{"formula": "pristine p(2×2)-reconstructed Si(100) with buckled dimers", "case": "N atom (bonded to 2 H and N, and to Si of the surface) of intact adsorbed N2H4, coverage 0.85 per nm²", "xc": "HSE06 ΔSCF on r2SCAN+rVV10 geometries", "remark": "at best metastable, as a reacted form is lower", "N 1s core-electron binding energy (CEBE) from the adsorbate-free substrate's vacuum level on a scale anchored to one measured line [eV]": 407.13}
{"formula": "α-cristobalite SiO2(101) with 4.9 single silanols per nm²", "case": "N atom (in C9H17HfN2O3; bonded to 2 C and Hf; accepting an H bond from O; one of 2 alike) of the adsorbed product of the step O-Hf(C5H5)(NMe2)2* + O3 → O-Hf(C5H5)(NMe2)(NMeCH2-OOOH)* (earlier: HfCp(NMe2)3 binds at O-H and loses NMe2 as HNMe2), coverage 0.61 per nm²", "xc": "PBEsol ΔSCF on r2SCAN+rVV10 geometries", "remark": "its lab check passed, but had no case like this; the product may have lower forms", "N 1s core-electron binding energy (CEBE) from the adsorbate-free substrate's vacuum level on a scale anchored to one measured line [eV]": 403.83}
{"formula": "clean α-Al2O3(0001) surface", "case": "N atom (bonded to N and C) of intact adsorbed benzotriazole, coverage 0.73 per nm²", "xc": "r2SCAN ΔSCF on r2SCAN+rVV10 geometries", "remark": "its lab check passed, but had no case like this; less sure, as electrons probably drifted into a level that the hole pulls down", "N 1s core-electron binding energy (CEBE) from the adsorbate-free substrate's vacuum level on a scale anchored to one measured line [eV]": 404.98}
{"formula": "clean InP(110) surface", "case": "N atom (in C2H6N; bonded to 2 C, and to In of the surface) of the adsorbed product of the step Hf(NMe2)4 → Hf(NMe2)3* + NMe2*, coverage 0.68 per nm²", "xc": "PBEsol ΔSCF on r2SCAN+rVV10 geometries", "remark": "its lab check passed, but had no case like this; the product may have lower forms", "N 1s core-electron binding energy (CEBE) from the adsorbate-free substrate's vacuum level on a scale anchored to one measured line [eV]": 402.05}
{"formula": "bare RuAl(110)", "case": "N atom (bonded to 2 C and Zr, and to Ru of the surface; one of 2 alike) of intact adsorbed ZrCp(NMe2)3, coverage 1.00 per nm²", "xc": "PBEsol ΔSCF on r2SCAN+rVV10 geometries", "remark": "its lab check passed, but had no case like this", "N 1s binding energy (referenced to the Fermi level, calibrated to one measured line) [eV]": 398.85}
{"formula": "GaN(10-10), with one F on each top Ga and one H on each top N", "xc": "r2SCAN ΔSCF on r2SCAN+rVV10 geometries", "remark": "its lab check passed, but had no case like this", "interior N 1s BE (depth ≈ 6 Å, vs. E_vac, one-point calibration to experiment) [eV]": 403.72}
{"formula": "hydroxylated monoclinic HfO2(-111), with 2.3 terminal OH and 2.3 bridging OH per nm²", "case": "N atom (bonded to H, C and Si, and to Hf of the surface; one of 2 alike) of intact adsorbed SiH2(NHtBu)2, coverage 0.76 per nm²", "xc": "HSE06 ΔSCF on r2SCAN+rVV10 geometries", "remark": "its lab check passed, but had no case like this", "N 1s core-electron binding energy (CEBE) from the adsorbate-free substrate's vacuum level on a scale anchored to one measured line [eV]": 402.76}
{"formula": "Ir(111), with a quarter layer of O in fcc hollows (2×2)", "case": "N atom (bonded to N and C) of intact adsorbed benzotriazole, coverage 0.98 per nm²", "xc": "PBEsol ΔSCF on r2SCAN+rVV10 geometries", "remark": "its lab check passed, but had no case like this", "N 1s binding energy (referenced to the Fermi level, calibrated to one measured line) [eV]": 398.84}
{"formula": "bare Mo(110)", "case": "N atom (bonded to 3 H, and to Mo of the surface) of intact adsorbed NH3, coverage 0.89 per nm²", "xc": "r2SCAN ΔSCF on r2SCAN+rVV10 geometries", "N 1s binding energy (referenced to the Fermi level, calibrated to one measured line) [eV]": 400.13}
{"formula": "clean AlN(10-10) surface", "case": "surface N atom (bonded to 3 Al, and to Ru of the adsorbate; level with the adsorbate-free surface's top heavy atom; one of 2 alike) beside intact adsorbed RuCp2, coverage 1.08 per nm²", "xc": "PBEsol ΔSCF on r2SCAN+rVV10 geometries", "remark": "its lab check passed, but had no case like this; partly dissociated, with a bond stretched by over 18%", "N 1s core-electron binding energy (CEBE) from the adsorbate-free substrate's vacuum level on a scale anchored to one measured line [eV]": 401.09, "XPS chemical shift of N 1s from the substrate component [eV]": -0.26}
{"formula": "clean MgO(100) surface", "case": "N atom (bonded to 2 C and Zr, and to Mg of the surface; one of 3 alike) of intact adsorbed Zr(NEtMe)4, coverage 0.71 per nm²", "xc": "HSE06 ΔSCF on r2SCAN+rVV10 geometries", "remark": "its lab check passed, but had no case like this", "N 1s core-electron binding energy (CEBE) from the adsorbate-free substrate's vacuum level on a scale anchored to one measured line [eV]": 402.28}
{"formula": "clean TiN(100) surface", "case": "N atom (bonded to 2 N, and to Ti of the surface) of intact adsorbed benzotriazole, coverage 0.86 per nm²", "xc": "PBEsol ΔSCF on r2SCAN+rVV10 geometries", "remark": "its lab check passed, but had no case like this", "N 1s binding energy (referenced to the Fermi level, calibrated to one measured line) [eV]": 399.89, "XPS chemical shift of N 1s from the substrate component [eV]": 2.45}
{"formula": "gaseous dimethylamine (HNMe2)", "case": "N atom (bonded to H and 2 C), isolated molecule", "xc": "r2SCAN ΔSCF on r2SCAN+rVV10 geometries", "N 1s core-electron binding energy (CEBE) relative to vacuum after calibration to a single measured line [eV]": 404.86, "N 1s binding energy shift relative to N bonded to 3 H in gas-phase NH3 [eV]": -0.66, "N 1s XPS shift due to initial-state effects, relative to N with 3 bonded H neighbors in NH3 vapor [eV]": 0.20, "final-state component ΔE_final of the N 1s shift from N bonded to 3 H in NH3 gas [eV]": -0.86}
{"formula": "clean Cu(111) surface", "case": "N atom (bonded to 2 C and Si; one of 3 alike) of intact adsorbed SiH(NMe2)3, coverage 1.14 per nm²", "xc": "RPBE ΔSCF on r2SCAN+rVV10 geometries", "remark": "its lab check passed, but had no case like this; the hole is probably overscreened in this small cell", "N 1s binding energy (referenced to the Fermi level, calibrated to one measured line) [eV]": 398.92}
{"formula": "β-Si3N4(0001) with 6.0 F and 6.0 NH per nm²", "case": "surface N atom (bonded to 3 Si; 1.1 Å below the surface's top heavy atom; one of 3 alike)", "xc": "PBEsol ΔSCF on r2SCAN+rVV10 geometries", "remark": "its lab check passed, but had no case like this", "N 1s core-electron binding energy (CEBE) relative to vacuum after calibration to a single measured line [eV]": 402.91, "XPS chemical shift of N 1s from the substrate component [eV]": 0.11}
{"formula": "(001)-oriented monoclinic HfO2 between (001)-oriented TaN electrodes", "case": "N atom (bonded to 6 Ta at 2.12 to 2.40 Å; 2.2 Å into the electrode from the electrode's outer plane) in a stack", "xc": "r2SCAN ΔSCF", "remark": "atoms' shifts narrowly missed their lab check; one small model of the interface; the stack has a lower, rebuilt form", "N 1s binding energy relative to the Fermi level, calibrated to one measured line [eV]": 398.06, "N 1s core-level shift relative to the mean binding energy inside the electrode [eV]": 0.35}
{"formula": "clean W(110) surface", "case": "N atom (in C8H23N4Ti; bonded to 2 C and Ti, and to W of the surface; one of 3 alike) of reacted Ti(NMe2)4 (split into C8H23N4Ti (on W) and H (on W)), coverage 0.88 per nm²", "xc": "RPBE ΔSCF on r2SCAN+rVV10 geometries", "remark": "its lab check passed, but had no case like this; other products may be lower", "N 1s binding energy (referenced to the Fermi level, calibrated to one measured line) [eV]": 398.83}
{"formula": "gaseous diethylamine (HNEt2)", "case": "N atom (bonded to H and 2 C), isolated molecule", "xc": "r2SCAN ΔSCF on r2SCAN+rVV10 geometries", "N 1s core-electron binding energy (CEBE) relative to vacuum after calibration to a single measured line [eV]": 404.44, "N 1s binding energy shift relative to N bonded to 3 H in gas-phase NH3 [eV]": -1.08, "N 1s XPS shift due to initial-state effects, relative to N with 3 bonded H neighbors in NH3 vapor [eV]": 0.08, "final-state component ΔE_final of the N 1s shift from N bonded to 3 H in NH3 gas [eV]": -1.16}
{"formula": "bare Rh(111)", "case": "N atom (bonded to 2 C and Hf) of intact adsorbed Hf(NMe2)4, coverage 1.01 per nm²", "xc": "r2SCAN ΔSCF on r2SCAN+rVV10 geometries", "remark": "its lab check passed, but had no case like this; the hole is probably overscreened in this small cell; a charge-transfer final state, so the main line may lie higher", "N 1s binding energy (referenced to the Fermi level, calibrated to one measured line) [eV]": 397.96}
{"formula": "pristine (-111) facet of m-ZrO2", "case": "N atom (bonded to 2 C and Hf; one of 2 alike) of intact adsorbed Hf(NEtMe)4, coverage 0.75 per nm²", "xc": "HSE06 ΔSCF on r2SCAN+rVV10 geometries", "remark": "its lab check passed, but had no case like this", "N 1s core-electron binding energy (CEBE) from the adsorbate-free substrate's vacuum level on a scale anchored to one measured line [eV]": 402.11}
{"formula": "Mo(110)–amorphous Al2O3–Mo(110) junction with O added at an areal density of 6.2 nm⁻²", "case": "added N atom (bonded to 1 Al at 1.87 Å and 3 Mo at 2.01 to 2.11 Å; 1.3 Å outside the electrode's outer plane) at interstitial N (1.3 Å outside the electrode's outer plane) in a stack", "xc": "PBEsol ΔSCF on r2SCAN geometries", "remark": "atoms' shifts narrowly missed their lab check; one small model of the interface; the stack has a lower, rebuilt form; includes a wider rearrangement of the stack; the oxide's binding energies are probably too high", "N 1s binding energy relative to the Fermi level, calibrated to one measured line [eV]": 396.81}
{"formula": "Ru(0001) with one hcp-bound O atom per four top-layer Ru atoms (2×2 periodicity)", "case": "N atom (bonded to 2 H and C, and to Ru of the surface; donating an H bond to O) of intact adsorbed aniline, coverage 0.99 per nm²", "xc": "PBEsol ΔSCF on r2SCAN+rVV10 geometries", "remark": "its lab check passed, but had no case like this", "N 1s binding energy (referenced to the Fermi level, calibrated to one measured line) [eV]": 399.94}
{"formula": "gaseous bis(bis(trimethylsilyl)amido)germanium (Ge(hmds)2)", "case": "N atom (bonded to 2 Si and Ge; one of 2 alike), isolated molecule", "xc": "HSE06 ΔSCF on r2SCAN+rVV10 geometries", "N 1s core-electron binding energy (CEBE) relative to vacuum after calibration to a single measured line [eV]": 402.25, "N 1s binding energy shift relative to N bonded to 3 H in gas-phase NH3 [eV]": -3.27}
{"formula": "bare CoSi2(111), ending in a Si-Co-Si trilayer", "case": "N atom (bonded to H, C and Si) of intact adsorbed SiH2(NHtBu)2, coverage 0.91 per nm²", "xc": "PBEsol ΔSCF on r2SCAN+rVV10 geometries", "remark": "its lab check passed, but had no case like this; at best metastable, as a reacted form is lower", "N 1s binding energy (referenced to the Fermi level, calibrated to one measured line) [eV]": 398.21}
{"formula": "nitrided SiO2 on 4H-SiC(11-20)", "case": "N atom (bonded to 3 Si at 1.73 to 1.88 Å; 1.9 Å from the defect's centre; 0.9 Å into the 4H-SiC from the interface) at a Si dangling bond (backed by two C and one N) (charge -1; 0.4 Å into the 4H-SiC from the interface) in a stack", "xc": "HSE06 ΔSCF", "remark": "atoms' shifts narrowly missed their lab check; one small model of the interface", "binding-energy separation between the N 1s core level and the 4H-SiC VBM (calibrated with one measured line) [eV]": 394.83}
{"formula": "bare, unpassivated (001) surface of the C54 polymorph of TiSi2", "case": "N atom (bonded to O, and to 2 Si and Ti of the surface) of intact adsorbed NO, coverage 0.64 per nm²", "xc": "PBEsol ΔSCF on r2SCAN+rVV10 geometries", "remark": "its lab check passed, but had no case like this; the thin slab distorts; the surface is metastable, as it has a lower form; at best metastable, as a reacted form is lower", "N 1s binding energy (referenced to the Fermi level, calibrated to one measured line) [eV]": 398.88}
{"formula": "metal-insulator-metal stack (amorphous Al2O3, TaN(001) electrodes)", "case": "N atom (bonded to 1 Al at 2.06 Å and 5 Ta at 2.21 to 2.35 Å; in the electrode's outer plane) in a stack", "xc": "r2SCAN ΔSCF", "remark": "atoms' shifts narrowly missed their lab check; one small model of the interface; the stack has a lower, rebuilt form", "N 1s binding energy relative to the Fermi level, calibrated to one measured line [eV]": 397.81, "N 1s core-level shift relative to the mean binding energy inside the electrode [eV]": -0.19}
{"formula": "clean, distorted cubic TaN(100) surface", "case": "N atom (in C3H10NSi; bonded to H and Si, and to Ta of the surface) of reacted SiMe3(NHSiMe3) (split into C3H10NSi (on Ta) and C3H9Si (on Ta)), coverage 0.65 per nm²", "xc": "r2SCAN ΔSCF on r2SCAN+rVV10 geometries", "remark": "its lab check passed, but had no case like this; the thin slab distorts; the surface is metastable, as it has a lower form; the slab is probably too thin, so it may be 0.4 eV off; other products may be lower", "N 1s binding energy (referenced to the Fermi level, calibrated to one measured line) [eV]": 397.29, "XPS chemical shift of N 1s from the substrate component [eV]": -1.13, "initial-state component of the N 1s binding energy shift with respect to the substrate line [eV]": -2.29, "final-state relaxation term in BE(N 1s) − BE(substrate N 1s) [eV]": 1.16}
{"formula": "gaseous bis(1-dimethylamino-2-methyl-2-propoxo)tin (Sn(dmamp)2)", "case": "N atom (bonded to 3 C and Sn; one of 2 alike), isolated molecule", "xc": "PBEsol ΔSCF on r2SCAN+rVV10 geometries", "N 1s core-electron binding energy (CEBE) relative to vacuum after calibration to a single measured line [eV]": 404.97, "N 1s binding energy shift relative to N bonded to 3 H in gas-phase NH3 [eV]": -0.55}
{"formula": "amorphous HfO2 film on amorphous InGaZn4O7", "case": "added N atom (bonded to 1 Ga at 1.90 Å and 3 Zn at 1.92 to 2.04 Å; 1.5 Å into the amorphous InGaZn4O7 from the interface) at an O vacancy with 2 N in place of 2 O beside it (charge 0; 1.1 Å into the amorphous InGaZn4O7 from the interface) in a stack", "xc": "PBEsol ΔSCF on HSE06 geometries", "remark": "atoms' shifts narrowly missed their lab check; one small model of the interface; includes a wider rearrangement of the stack", "N 1s binding energy relative to the valence band maximum of amorphous InGaZn4O7, calibrated to one measured peak [eV]": 395.24}
{"formula": "metal-insulator-metal stack (amorphous ZrO2, TiN(001) electrodes)", "case": "N atom (bonded to 5 Ti at 2.06 to 2.14 Å; in the electrode's outer plane) in a stack", "xc": "PBEsol ΔSCF on r2SCAN geometries", "remark": "atoms' shifts narrowly missed their lab check; one small model of the interface; the stack has a lower, rebuilt form", "N 1s binding energy relative to the Fermi level, calibrated to one measured line [eV]": 396.88, "N 1s core-level shift relative to the mean binding energy inside the electrode [eV]": -0.51, "N 1s BE shift due to initial-state effects, relative to the average BE inside the electrode [eV]": -0.41, "core-hole screening contribution to the N 1s binding energy shift from the average line position inside the electrode [eV]": -0.10}
{"formula": "amorphous HfO2 layer between (001)-oriented TiN electrodes with an additional 5.2 oxygen atoms per square nanometre", "case": "mean line of the regular N atoms inside the electrode in a stack", "xc": "LAK ΔSCF on r2SCAN geometries", "remark": "one small model of the interface; the stack has a lower, rebuilt form", "N 1s binding energy relative to the Fermi level, calibrated to one measured line [eV]": 397.24}